We ran LDA on Ni<sub>2</sub>Pt<sub>2</sub>CoSi<sub>4</sub> [P3m1, no. 156] (+1% strain applied along the [0001] axis) and found that its near-Fermi-level density of states (DOS, window half-width ≈ 0.2 eV) is 0.486 states/eV per atom, its energy difference ΔE with respect to the unstrained lattice is 0.830 meV per atom and its uniaxial normal stress (compression negative) is 1.951 GPa. We ran PBE on CoNiGe2 [Pmc21] and found that its near-Fermi-level density of states (DOS, window half-width ≈ 0.2 eV) is 0.363 states/eV per atom. When NbO<sub>2</sub> [R3m, no. 160] (at 8 gigapascals) is calculated with r2SCAN, the near-Fermi-level density of states (DOS, window half-width ≈ 0.2 eV) is 0.738 states/eV per atom and the mean Fermi velocity ⟨v<sub>F</sub>⟩ is 2.348 10⁵ m/s. We ran PBE on fcc Au and found that its near-Fermi-level density of states (DOS, window half-width ≈ 0.2 eV) is 0.294 states/eV per atom, its mean Fermi velocity ⟨v<sub>F</sub>⟩ is 13.18 10⁵ m/s, its polycrystalline shear modulus in the Voigt-Reuss-Hill approximation is 18.81 GPa, its Hill-averaged Young's modulus is 54.07 GPa, its elastic stiffness coefficient c<sub>11</sub> is 157.2 GPa and its elastic stiffness coefficient c<sub>12</sub> is 135.3 GPa. In the lab, it shows a shear modulus of 27 GPa (approximate value), a Young's modulus of 77 GPa (298 K, commercially pure), a C11 of 192.3 GPa (fcc, 298 K) and a C12 of 157 GPa (fcc, single crystal, 298 K). When CrCa<sub>2</sub>O<sub>4</sub> [I4/mmm, no. 139] (biaxial ε<sub>∥</sub> = -1.5%, (001) plane) is calculated with PBEsol, the near-Fermi-level density of states (DOS, window half-width ≈ 0.2 eV) is 0.300 states/eV per atom, the spin polarisation in the vicinity of the Fermi level is 86.94 % and the largest on-site spin moment is 1.617 μ_B. We ran PBEsol on ordered Zr<sub>0.5</sub>Ti<sub>0.5</sub>N [R-3m, no. 166] and found that its near-Fermi-level density of states (DOS, window half-width ≈ 0.2 eV) is 0.346 states/eV per atom. We ran PBE on an isolated sheet of SnTaS<sub>2</sub>Se<sub>2</sub> and found that its near-Fermi-level density of states (DOS, window half-width ≈ 0.2 eV) is 0.419 states/eV per atom. When Ni<sub>2</sub>Pd<sub>2</sub>GeSi<sub>3</sub> [Pm, no. 6] (biaxial ε<sub>∥</sub> = -1%, (001) plane) is calculated with PBEsol, the near-Fermi-level density of states (DOS, window half-width ≈ 0.2 eV) is 0.349 states/eV per atom. When NbReTe<sub>4</sub> [P3m1, no. 156] is calculated with rev-vdW-DF2, the near-Fermi-level density of states (DOS, window half-width ≈ 0.2 eV) is 0.741 states/eV per atom, the spin polarisation in the vicinity of the Fermi level is 30.39 % and the largest on-site spin moment is 0.794 μ_B. When Ba<sub>2</sub>N [R-3m, no. 166] is calculated with LDA, the near-Fermi-level density of states (DOS, window half-width ≈ 0.2 eV) is 0.667 states/eV per atom and the mean Fermi velocity ⟨v<sub>F</sub>⟩ is 2.751 10⁵ m/s. When AlCoAg<sub>2</sub> [P4/mmm, no. 123] is calculated with rev-vdW-DF2 (remark: doubtful), the near-Fermi-level density of states (DOS, window half-width ≈ 0.2 eV) is 0.601 states/eV per atom. When Sn<sub>3</sub>Pb<sub>3</sub>Ca<sub>2</sub> [P-4m2, no. 115] (biaxial ε<sub>∥</sub> = +1.5%, (001) plane) is calculated with revPBE (remark: doubtful), the near-Fermi-level density of states (DOS, window half-width ≈ 0.2 eV) is 0.438 states/eV per atom. We ran AM05 on WBaO<sub>3</sub> [Pm-3m, no. 221] and found that its near-Fermi-level density of states (DOS, window half-width ≈ 0.2 eV) is 0.324 states/eV per atom. When Co<sub>2</sub>NiSiGe [P3m1, no. 156] is calculated with LDA, the near-Fermi-level density of states (DOS, window half-width ≈ 0.2 eV) is 0.760 states/eV per atom. When TiYGe [P4/nmm, no. 129] is calculated with rSCAN, the near-Fermi-level density of states (DOS, window half-width ≈ 0.2 eV) is 0.931 states/eV per atom. When WSe<sub>3</sub> [Pm-3m, no. 221] is calculated with PBE, the near-Fermi-level density of states (DOS, window half-width ≈ 0.2 eV) is 0.719 states/eV per atom, the mean Fermi velocity ⟨v<sub>F</sub>⟩ is 5.646 10⁵ m/s, the polycrystalline shear modulus in the Voigt-Reuss-Hill approximation is 30.09 GPa, the Hill-averaged Young's modulus is 79.84 GPa, the elastic stiffness coefficient c<sub>11</sub> is 169.8 GPa and the elastic stiffness coefficient c<sub>12</sub> is 30.18 GPa. When ordered NiSi<sub>0.5</sub>Ge<sub>0.5</sub> [Pmc2<sub>1</sub>, no. 26] (-0.75% strain applied along the [010] axis) is calculated with PBEsol, the near-Fermi-level density of states (DOS, window half-width ≈ 0.2 eV) is 0.298 states/eV per atom. When Ti<sub>3</sub>ScN<sub>4</sub> [Pm-3m, no. 221] (ε<sub>biax</sub> = +2% in the (001) plane, all other strains zero) is calculated with PBE, the near-Fermi-level density of states (DOS, window half-width ≈ 0.2 eV) is 0.410 states/eV per atom, the energy difference ΔE with respect to the unstrained lattice is 15.05 meV per atom and the mean in-plane stress (negative in compression) is 11.50 GPa. When Pb<sub>2</sub>Ca [P6<sub>3</sub>/mmc, no. 194] (ε<sub>biax</sub> = -3% in the (0001) plane, all other strains zero) is calculated with PBE, the near-Fermi-level density of states (DOS, window half-width ≈ 0.2 eV) is 0.480 states/eV per atom. When Ga<sub>4</sub>C [P-43m, no. 215] (at 6 gigapascals) is calculated with LDA, the near-Fermi-level density of states (DOS, window half-width ≈ 0.2 eV) is 0.304 states/eV per atom. When TiPbO<sub>2</sub>Te [I4mm, no. 107] is calculated with r2SCAN+rVV10, the near-Fermi-level density of states (DOS, window half-width ≈ 0.2 eV) is 0.275 states/eV per atom. We ran PBE on AlGa<sub>3</sub>N<sub>3</sub>As [P3m1, no. 156] (remark: doubtful) and found that its near-Fermi-level density of states (DOS, window half-width ≈ 0.2 eV) is 0.164 states/eV per atom. We ran PBEsol on Al<sub>5</sub>Ni<sub>2</sub> [R-3m, no. 166] (biaxial ε<sub>∥</sub> = +0.8%, (0001) plane) and found that its near-Fermi-level density of states (DOS, window half-width ≈ 0.2 eV) is 0.394 states/eV per atom, its energy difference ΔE with respect to the unstrained lattice is 1.345 meV per atom and its mean in-plane stress (negative in compression) is 1.856 GPa. We ran r2SCAN on Ti<sub>5</sub>Zr [P-6m2, no. 187] (at 10 gigapascals) and found that its near-Fermi-level density of states (DOS, window half-width ≈ 0.2 eV) is 0.806 states/eV per atom. When Zr<sub>2</sub>CSe [P6<sub>3</sub>/mmc, no. 194] (at the lattice parameters of Zr<sub>2</sub>CS) is calculated with LDA (VWN), the near-Fermi-level density of states (DOS, window half-width ≈ 0.2 eV) is 0.186 states/eV per atom. When BiSb [P4/mmm] (started as P4/mmm) is calculated with PBEsol+D3(BJ), the near-Fermi-level density of states (DOS, window half-width ≈ 0.2 eV) is 0.575 states/eV per atom. When Mo<sub>6</sub>W [Fmmm, no. 69] (biaxial ε<sub>∥</sub> = +2.25%, (001) plane) is calculated with r2SCAN+rVV10, the near-Fermi-level density of states (DOS, window half-width ≈ 0.2 eV) is 0.520 states/eV per atom, the energy difference ΔE with respect to the unstrained lattice is 21.82 meV per atom and the mean in-plane stress (negative in compression) is 9.648 GPa. We ran PBE on Ta<sub>2</sub>NbV<sub>2</sub>C<sub>5</sub> [Immm, no. 71] (+1.2% strain applied along the [010] axis) and found that its near-Fermi-level density of states (DOS, window half-width ≈ 0.2 eV) is 0.465 states/eV per atom, its energy difference ΔE with respect to the unstrained lattice is 2.634 meV per atom and its uniaxial normal stress (compression negative) is 7.229 GPa. When Heusler TaRu2Al [Fm-3m] is calculated with MS2, the near-Fermi-level density of states (DOS, window half-width ≈ 0.2 eV) is 0.028 states/eV per atom. When CuSbF<sub>4</sub> [Cmmm, no. 65] (at 12 gigapascals) is calculated with LDA (remark: doubtful), the near-Fermi-level density of states (DOS, window half-width ≈ 0.2 eV) is 0.461 states/eV per atom. When Cd<sub>2</sub>Hf<sub>3</sub>Ca<sub>3</sub>C<sub>2</sub> [P-4m2, no. 115] (ε<sub>biax</sub> = +3% in the (001) plane, all other strains zero) is calculated with PBEsol (remark: doubtful: the average over energy may be far from the value at the Fermi level itself, and can even change the other way), the near-Fermi-level density of states (DOS, window half-width ≈ 0.2 eV) is 0.855 states/eV per atom. When MoTaS<sub>4</sub> [R3m, no. 160] is calculated with r2SCAN+rVV10, the near-Fermi-level density of states (DOS, window half-width ≈ 0.2 eV) is 0.364 states/eV per atom.